DFT results

Cl substituting for O in InCu3O2 [R-3m] (1 in 8) was studied in SevenNet-0 (machine-learned potential), where its substitutional energy equals 1.52 eV.
Within SevenNet-l3i5 (machine-learned potential), a substitutional Sn impurity at the Ti site in H6 Li1 Sr1 Ti1 [F-43m] (1 in 4) is found to have a substitutional energy of 2.02 eV.
Se substituting for Te (site 1 of 5) in BiSb3STe5 [R3m] (1 in 20) was studied in PBE+D3(BJ), where its substitutional energy equals -0.17 eV.
Within PBE, Sb substituting for Se (site 1 of 3) in HfSnSSe3 [P3m1] (1 in 12) (remark: doubtful: it includes the strain energy of another functional's geometry) is found to have a substitutional energy of 2.58 eV.